DFT results

At the RPBE at r2SCAN's lattice level, interstitial O in bixbyite In2O3 in Ia-3 (charge -2, C3 symmetry) shows a mean distance from O to 4 In neighbours (for the defect's O, 80-site cell, one k-point) of 2.163 Å.